{"compound": "a-As2Se3", "system": "one N2 molecule, most stable location in one simulation box, center-to-nearest-atom distance in undisturbed glass: 2.84 Å, shortest contact: N···Se 3.15 Å", "method": "r2SCAN+rVV10", "remark": "not checked against measurements; a learned potential made the glass", "E(host + dissolved gas) − E(host) − E(free gas) [eV]": -0.06, "zero-point correction to the dissolution energy [eV]": 0.03}